crystal	symmetry	system	functional	remark	result
CH₃C(C)(CH₂)NH₂* → CH₃C(C)CH₂* + NH₂* on the Mo/N-terminated β-Mo₂N(001) surface	-	-	harmonic transition-state theory on r2SCAN+rVV10//rev-vdW-DF2	the same calculation in rev-vdW-DF2 missed its lab check on barriers	log10 of the forward rate constant in s⁻¹ (200 °C) 4.0; log10 of the forward rate constant in s⁻¹ (300 °C) 5.9; log10 of the forward rate constant in s⁻¹ (400 °C) 7.2; log10 of the backward rate constant in s⁻¹ (300 °C, per site at unit coverages) -0.7
gas-phase reaction SnH2(PMe3) → SnH2 + PMe3	-	-	r2SCAN-D4//PBE0-D3(BJ)	not checked against measurements	bond dissociation enthalpy at 298 K 130.0 kJ/mol
gas-phase protolysis Rh(cod)Cp + CH3OH → Rh(CH3O)(cod) + CpH	-	cod: 1,5-cyclooctadiene	ωB97M-V//ωB97X-D3(BJ)	this method missed its lab check on activation energies; the saddle lies below the separated products	activation enthalpy at 298 K (from separated reactants, singlet path) 113.7 kJ/mol
bond scission in SiCl₃CH₃* yielding SiCl₂CH₃* + Cl* on Si-terminated TiSi(210) (axes chosen so that b < c < a)	-	-	harmonic transition-state theory on r2SCAN+rVV10//rev-vdW-DF2	the same calculation in rev-vdW-DF2 missed its lab check on barriers	log10 of the forward rate constant in s⁻¹ (200 °C) 8.2; log10 of the forward rate constant in s⁻¹ (300 °C) 8.9; log10 of the forward rate constant in s⁻¹ (400 °C) 9.4; log10 of the backward rate constant in s⁻¹ (300 °C, per site at unit coverages) -2.2; log10 of the reaction probability per collision from the gas (300 °C) -2.1
non-crystalline In–Ga–Zn oxide with [In]:[Ga]:[Zn] = 3:1:1	-	In atom (bonded to 6 O; 3.80 Å from the defect) at interstitial H (charge -1; as a hydroxyl; nearest metals In at 2.7 Å, In at 2.8 Å, In at 2.9 Å, Ga at 2.9 Å and Zn at 3.1 Å)	r²SCAN	such values missed their lab check, which had only other elements; a learned potential made the glass; it may ionize in a larger cell; metals trap two of the electrons, and in HSE06 such forms are almost never as stable as charge +1; includes a lasting rearrangement of the glass	quadrupole coupling C_Q of ¹¹⁵In 215 MHz; field-gradient asymmetry η 0.18
gaseous B(SiH3)2⁻	-	anion of: bis(silyl)boron	ωB97M-V//ωB97X-D3(BJ)	-	ground-state spin multiplicity 3
monoclinic HfO2	P21/c	In on Hf's site next to a vacancy of O, charge +1, on the O site with 3 Hf at 2.04 to 2.14 Å	r²SCAN	such values missed their lab check	initial-state O 1s binding-energy shift from the perfect crystal (one atom 2.1 Å from the defect's centre) 0.47 eV; initial-state O 1s binding-energy shift from the perfect crystal (one atom 2.2 Å from the defect's centre) 0.09 eV; initial-state O 1s binding-energy shift from the perfect crystal (one atom 2.3 Å from the defect's centre) 0.23 eV; initial-state O 1s binding-energy shift from the perfect crystal (one atom 2.4 Å from the defect's centre) 0.11 eV; initial-state O 1s binding-energy shift from the perfect crystal (one atom 2.9 Å from the defect's centre) 0.46 eV; initial-state O 1s binding-energy shift from the perfect crystal (one atom 3.1 Å from the defect's centre, the 3rd highest in value of 3 sorts there) 0.01 eV
clean Mo(110)	-	surface Mo atom (bonded to 10 Mo, and to N of the adsorbate; level with the adsorbate-free surface's top heavy atom) beside intact adsorbed trisilylamine, surface coverage 0.89 nm⁻²	PBEsol ΔSCF on r2SCAN+rVV10 geometries	its lab check passed, but had no case like this; partly dissociated, with a bond stretched by over 18%; at best metastable, as a reacted form is lower	core-level Mo 3d5/2 binding energy (from the Fermi level, calibrated to one measured line) 227.82 eV; core-level Mo 3d5/2 binding-energy shift (relative to the substrate's own line) -0.08 eV